First-principles data

ZrO2 in P21/c (baddeleyite structure, axes a < b < c, β = 99°, in shear on (011) along [100], other stresses relaxed) was studied in RPBE (remark: the same calculation in r2SCAN missed its lab check; the functionals may not fail in the same way), where its theoretical shear strength at the first true-stress peak equals 5.75 GPa.